With r2SCAN+rVV10, we obtain for BaBiSe3 [P212121] a VBM-referenced center of mass of the occupied Se 4p partial DOS of -2.05 eV.

Calculations on ordered GeTe$_{0.25}$Se$_{0.75}$ [R3m] with r2SCAN+rVV10 yield a VBM-referenced center of mass of the occupied Te 5p partial DOS of -3.54 eV, a Se 4p orbital occupancy per atom of 4.3 and a VBM-referenced center of mass of the occupied Se 4p partial DOS of -3.75 eV.

With r2SCAN+U+rVV10, we obtain for TlAgFeCl$_5$ [C2/c] a VBM-referenced center of mass of the occupied Fe 3d partial DOS of -6.68 eV, a Cl 3p orbital occupancy per atom of 5.5 and a VBM-referenced center of mass of the occupied Cl 3p partial DOS of -3.10 eV.

With r2SCAN+rVV10, we obtain for AgIn2SbTe2 [Cmc21] a VBM-referenced center of mass of the occupied Sb 5s partial DOS of -9.13 eV, a Sb 5p orbital occupancy per atom of 3.7, a VBM-referenced center of mass of the occupied Sb 5p partial DOS of -2.31 eV, a Te 5s orbital occupancy per atom of 1.7, a VBM-referenced center of mass of the occupied Te 5s partial DOS of -11.83 eV and a Te 5p orbital occupancy per atom of 4.4.

Calculations on Sb$_2$TeS$_2$ [R3m] with r2SCAN+rVV10 yield a VBM-referenced center of mass of the occupied Te 5p partial DOS of -2.63 eV, a S 3p orbital occupancy per atom of 4.6 and a VBM-referenced center of mass of the occupied S 3p partial DOS of -3.10 eV.

Calculations on CsGeVI$_6$ [C2] with r2SCAN+U+rVV10 yield a VBM-referenced center of mass of the occupied V 3d partial DOS of -2.05 eV, an I 5p orbital occupancy per atom of 5.3 and a VBM-referenced center of mass of the occupied I 5p partial DOS of -2.07 eV.

Calculations on Ag$_5$PS$_4$Br$_2$ [Amm2] with r²SCAN yield a VBM-referenced center of mass of the occupied Br 4p partial DOS of -2.48 eV.

Calculations on KCdNpBr$_6$ [P-31c] with r2SCAN+U yield a VBM-referenced center of mass of the occupied Np 5f partial DOS of -0.33 eV, a Br 4p orbital occupancy per atom of 5.5 and a VBM-referenced center of mass of the occupied Br 4p partial DOS of -2.37 eV.